First-principles data

PBEsol gives MgPb$_{2}$S$_{2}$Se (space group Immm) a formation energy of -0.79 eV per atom.